DFT results

(101) face of low cristobalite (SiO2) bearing 4.9 F atoms per nm², etch step (*O)SiF3 + HF(g) + NH3(g) → *OH + NH3(g) + SiF4(g) (HF breaking the last Si-O back bond, with NH3 as the proton's relay; once the site has reacted with 2 HF), 1.63 nm² slab model
functional: transition-state theory on HSE06-D3(BJ)//r²SCAN+rVV10 with a ωB97M-V cluster correction
remark: r2SCAN+rVV10 missed its lab check on barriers; a barrierless path may exist; a higher saddle may lie on the way; the products lie above the transition state; the saddle covers only a later part of the step
log10 of the rate constant of crossing the barrier in s⁻¹ (from the start of the path, 25 °C): 5.0
log10 of the rate constant of crossing the barrier in s⁻¹ (from the start of the path, 250 °C): 8.4
log10 of the rate constant of crossing the barrier in s⁻¹ (from the start of the path, 600 °C): 10.2